1. α-cristobalite SiO2(101) with 4.9 single silanols per nm², reaction O-Si(nPr)(OMe)2* + H2O → O-Si(OH)(OMe)2* + C3H8 (co-reactant's ligand exchange; following O-H* + Si(nPr)(OMe)3 → O-Si(nPr)(OMe)2* + MeOH; the grafted Si is bonded to one O of the surface), 1.63 nm² cell: HSE06-D3(BJ)//r2SCAN+rVV10 (remark: not checked against measurements) adsorption energy prior to reaction, negative for binding -0.60 eV, energy of the separated products relative to the separated reactants -0.96 eV, ΔE_rxn from the separated reactants to the separated products, at the most favourable site found -1.04 eV, reaction energy ΔE, separated reactants → adsorbed products (before desorption) -1.27 eV, E_des of the gaseous product 0.32 eV
2. clean Si(001) 2×1, reaction C2H2(g) → C2H2* (addition to dangling bonds; one C atom bonds to each site) at the two atoms of one dimer (bare Ge and bare Ge), 2.36 nm² cell: HSE06-D3(BJ)//r2SCAN+rVV10 (remark: not checked against measurements) adsorption energy prior to reaction, negative for binding -0.66 eV, reaction energy from separated reactants to product -2.05 eV
3. bare Ge(100), with buckled dimers (p(2×2)), etch step NF3(g) → F (on 1 Ge) + NF2 (on 1 Ge) (NF3 breaking its N-F bond), 1.28 nm² cell: rev-vdW-DF2//r2SCAN+rVV10 (remark: not checked against measurements) pre-reaction adsorption energy, negative for a bound state -0.18 eV, reaction energy relative to the separated reactants -2.93 eV
4. H-covered Si(001)-2×1, strained by +3.0% in its plane, reaction SiCl2(g) + H* → SiHCl2* (insertion in a surface bond) at a surface Si atom, 2.51 nm² cell: HSE06-D3(BJ)//r2SCAN+rVV10 (remark: not checked against measurements) adsorption energy prior to reaction, negative for binding -0.98 eV, reaction energy from separated reactants to product -2.19 eV
5. clean (111) surface of silver, etch step NF3(g) → F (on 3 Ag) + NF2 (near the surface, with no covalent bond to it) (NF3 breaking its N-F bond), 1.15 nm² cell: RPBE//r2SCAN+rVV10 (remark: not checked against measurements) pre-reaction adsorption energy, negative for a bound state 0.16 eV
6. β-Si3N4(0001) with NH2 and NH coverages of 6.0 and 6.0 nm⁻², etch step (*N)SiF3 + H2(g) → *NH + SiHF3(g) (H2 breaking the last Si-N back bond; once the site has reacted with 2 HF; the site also has a dative bond), 1.50 nm² cell: r2SCAN+rVV10 (remark: not checked against measurements; the reference surface relaxed to a lower form) pre-reaction adsorption energy (negative = favorable) -0.07 eV, ΔE_rxn with reactants and products at infinite separation 0.80 eV, energy of the adsorbed products relative to the separated reactants 0.19 eV, desorption energy of the gas-phase product 0.61 eV
7. hydroxylated α-Al2O3 substrate, (0001) face, bridging OH site density 15.3 nm⁻², reaction O-H* + SiH3(NSi2H6) → O-SiH3* + disilazane (first ligand exchange), 1.37 nm² cell: r2SCAN+rVV10 (remark: not checked against measurements) adsorption energy prior to reaction, negative for binding -0.58 eV, energy of the separated products relative to the separated reactants -0.39 eV, ΔE_rxn from the separated reactants to the separated products, at the most favourable site found -0.59 eV, reaction energy ΔE, separated reactants → adsorbed products (before desorption) -1.24 eV, E_des of the gaseous product 0.85 eV
8. clean (110) facet of rutile-structured GeO2, etch step *Ge + *OH + HF(g) → *Ge-F + H2O(g) (HF turning OH into H2O; once the site has reacted with 1 HF), 1.07 nm² cell: HSE06-D3(BJ)//r2SCAN+rVV10 (remark: not checked against measurements; sensitive to the slab's thickness) pre-reaction adsorption energy, negative for a bound state -0.51 eV, ΔE (separated reactants → separated products) 1.48 eV, ΔE (separated reactants → separated products, best site) 0.33 eV, reaction energy before product desorption, relative to the separated reactants -0.50 eV
9. bare anatase TiO2(101) surface, etch step *TiCl + HCl(g) → *TiCl-Cl + H (on 1 O) (HCl splitting its H-Cl bond; once the site has reacted with 1 HCl), 1.16 nm² cell: HSE06-D3(BJ)//r2SCAN+rVV10 (remark: not checked against measurements) pre-reaction adsorption energy, negative for a bound state -0.73 eV
10. (100) HfF4, ligand transfer F* + BBr3 → Br* + BFBr2, which hands Br to a top Hf atom (originally bonded to 6 F), 1.52 nm² cell: ωB97M-V//r2SCAN+rVV10 (remark: not checked against measurements) pre-reaction adsorption energy, negative for a bound state -0.70 eV, ΔE (separated reactants → separated products) -0.48 eV, reaction energy before product desorption, relative to the separated reactants -0.70 eV, desorption energy (E_des) of the gas-phase product 0.22 eV
11. clean Si0.25Ge0.75(001)-2×1, strained to the lattice of Si (−3.0%), reaction AsH3(g) → AsH2* + H* (dissociative adsorption) at the two atoms of one dimer (bare Si and bare Si), 2.36 nm² cell: RPBE//r2SCAN+rVV10 (remark: not checked against measurements; one random arrangement of the alloy) adsorption energy prior to reaction, negative for binding -0.30 eV, reaction energy from separated reactants to product -1.70 eV
12. pristine mixed-dimer-terminated InP(001)-2×4, reaction PH2C(CH3)3(g) → PHC(CH3)3* + H* (dissociative adsorption; PHC(CH3)3 goes to the In atom and H to the P atom) at the two atoms of one dimer (bare In and bare P), 2.77 nm² cell: ωB97M-V//r2SCAN+rVV10 (remark: not checked against measurements) adsorption energy prior to reaction, negative for binding -1.04 eV, reaction energy from separated reactants to product -0.91 eV